surface-hydroxylated m-HfO2(001) (7.6 OH_br/nm²), surface Hf atom (bonded to 6 O, and to O of the adsorbate; 1.0 Å below the adsorbate-free surface's top heavy atom) beside the adsorbed product of the step O-H* + O-MoO2Cl* → (O)2MoO2* + HCl (earlier: MoO2Cl2 binds at O-H and loses Cl as HCl), surface coverage 0.95 nm⁻² by r2SCAN ΔSCF on r2SCAN+rVV10 geometries (remark: its lab check passed, but had no case like this; the product may have lower forms; less sure for a transition metal in a compound) -> ΔBE(Hf 4f7/2) vs. the substrate peak -0.03 eV, Hf 4f7/2 initial-state shift vs. the substrate line -0.20 eV, final-state relaxation term in BE(Hf 4f7/2) − BE(substrate Hf 4f7/2) 0.17 eV